First-principles data

C (Fd-3m), interstitial N, charge 0, C2v symmetry by DFT (r2SCAN) => minimum N-C bond distance at the defect site 1.268 angstrom, net μ_spin 1 μB